Simulation summary

Within r2SCAN+rVV10, the reaction P(SiH3)3(g) + Cl* → P(SiH3)2* + SiH3Cl(g) (exchange with a surface group; the two bonds swap partners) at a surface Ge atom next to Ge on Cl-covered Si(001)-2×1 (2.36 nm² cell) is found to have a product-state bond length of the newly formed P–Ge bond of 2.33 Å. The reaction PH3(g) → PH2* + H* (dissociative adsorption) at the two atoms of one dimer (bare Ge and bare Ge) on clean Ge(001)-2×1, strained by −3.0% in its plane (2.41 nm² cell) was studied in r2SCAN+rVV10, where its product-state bond length of the newly formed P–Ge bond equals 2.34 Å and its product-state bond length of the newly formed H–Ge bond equals 1.54 Å.